Computed values

Crystal & Space group & Case & Method & Remark & Result \\
\hline
monoclinic Ga2O3 & - & N at an interstitial site, total magnetic moment 1 μB for q = 0 and 0 μB for q = -1, metastable configuration at q = -1 & DD-r2SCAN & the host also self-traps holes; such values missed their lab check & emission bandwidth at 0 K for hole capture by a center of charge -1 0.56 eV \\
cubic magnesium oxide MgO & Fm-3m, no. 225 & substitutional P on the O site, total magnetic moment 1 μB for q = +4 and 0 μB for q = +3 & HISS & it has rearranged away from the named sites; one charge is never the lowest (negative U); an unsure charge correction; such values missed their lab check & emission bandwidth at 0 K for electron capture by a center of charge +4 0.74 eV \\
beta-Si3N4 & P63/m, no. 176 & substitutional As on the N site, N site in a shell of 3 Si, mean radius 1.74 Å, charge states -2 and -3 with net moments of 0 μB and 1 μB respectively & r2SCAN & it has rearranged away from the named sites; one charge is never the lowest (negative U); such values missed their lab check & emission bandwidth at 0 K for hole capture by a center of charge -3 0.43 eV \\
m-HfO2 & - & substitutional Cu on the Hf site, total magnetic moment 2 μB for q = -1 and 1 μB for q = -2, metastable configuration at q = -2 & r2SCAN & the spin is unsure; the host also self-traps holes; such values missed their lab check & emission bandwidth at 0 K for hole capture by a center of charge -2 0.46 eV \\
zinc-blende InP & F-43m & Ir on In's site, net spin 0 μB at charge +2 and 1 μB at charge +1 & HISS & such values missed their lab check & emission bandwidth at 0 K for electron capture by a center of charge +2 0.16 eV \\
alpha-quartz SiO2 & P3221 & vacancy of O, net spin 1 μB at charge +1 and 0 μB at charge 0, in a metastable form at charge 0 & DD-r2SCAN & one charge is never the lowest (negative U); such values missed their lab check & emission bandwidth at 0 K for electron capture by a center of charge +1 0.71 eV; emission bandwidth at 0 K for hole capture by a center of charge 0 0.74 eV \\
4H-SiC & - & Ti at an interstitial site, total magnetic moment 0 μB for q = +4 and 1 μB for q = +3 & DD-r2SCAN & an unsure charge correction; such values missed their lab check & emission bandwidth at 0 K for electron capture by a center of charge +4 0.38 eV \\
CuAu-I ordered In0.5Ga0.5As & - & substitutional Ir on the Ga site, total magnetic moment 1 μB for q = +1 and 2 μB for q = 0 & DD-r2SCAN & the spin is unsure; such values missed their lab check & emission bandwidth at 0 K for hole capture by a center of charge 0 0.10 eV \\
alpha-Al2O3 & - & Ir at an interstitial site, total magnetic moment 0 μB for q = +1 and 1 μB for q = 0 & r2SCAN & one charge is never the lowest (negative U); such values missed their lab check & emission bandwidth at 0 K for hole capture by a center of charge 0 0.64 eV \\
monoclinic indium gallium zinc oxide InGaZnO4 & P2/m, no. 10 & Al-vacancy pair (Al(Ga)–V(O)), with an ordered cation distribution, O site with local environment 2 Ga + 2 Zn, mean neighbour distance 1.99 Å, net spin moment 1 μB when the charge is +1 and 0 μB when it is 0, in a metastable geometry when it is +1 & HSE06 & one charge is never the lowest (negative U); the pair isn't bound at some charges; such values missed their lab check & emission bandwidth at 0 K for hole capture by a center of charge 0 0.46 eV \\
diamond cubic Si & Fd-3m, no. 227 & Au-In pair (Au(Si)–In(Si)), total magnetic moment 1 μB for q = +1 and 2 μB for q = 0 & HISS & the spin is unsure; such values missed their lab check & emission bandwidth at 0 K for electron capture by a center of charge +1 0.09 eV \\
monoclinic ZrO2 & P21/c, no. 14 & O vacancy, O site with Zr coordination number 4 and average bond distance 2.21 Å, supercell moment 1 μB for charge +1, 0 μB for charge 0, metastable atomic arrangement for charge +1 & DD-r2SCAN & such values missed their lab check & emission bandwidth at 0 K for electron capture by a center of charge +1 0.50 eV \\